Simulation summary

compound, symmetry, case, theory, remark, result
α-alumina, R-3c, "complex of germanium at the aluminum position and an interstitial hydrogen atom (Ge(Al)–H(i)), charge -2, C3 symmetry", RPBE at r2SCAN's lattice, -, H–Ge bond length at the defect 1.557 angstrom
germanium-I, -, "complex of a single vacancy and an interstitial hydrogen atom (Vac(Ge)–H(i)), at the measured lattice, charge -3, C3v symmetry", GGA-PBEsol, the cell may be too small, "H–Ge bond length at the defect (64-site supercell, single k-point) 1.574 angstrom"
zincblende SiGe, F-43m, "complex of gallium at the silicon position and an interstitial hydrogen atom (Ga(Si)–H(i)), an ordered alloy, charge 0, Cs symmetry", PBEsol at r2SCAN's lattice, -, "H–Ge bond length at the defect (64-site supercell, single k-point) 1.609 angstrom"